| formula | method | remark | thermochemical threshold at 0 K [eV] |
|---|---|---|---|
| InCl3⁻ formation from gaseous InCl3(CO) by electron-induced dipolar dissociation with loss of CO⁺ | PBE0-D3(BJ)//ωB97X-D3(BJ) | not checked against measurements | 11.89 |
| the gas-phase dissociative ionization e⁻ + Al(NH2)3 → Al(NH2)2 + NH2⁺ + 2 e⁻ | B2GP-PLYP-D3(BJ)//ωB97X-D3(BJ) | not checked against measurements | 15.63 |
| gas-phase dissociative electron attachment e⁻ + ZnEt(NHMe) → Zn(NHMe) + C2H5⁻ | r2SCAN-D4//ωB97X-D3(BJ) | not checked against measurements | 3.15 |
| dissociative attachment process e + VOBr2 → O⁻ + VBr2 in the gas phase | ωB97M-V//ωB97X-D3(BJ) | not checked against measurements; unsure, as CCSD(T) disagrees | 3.97 |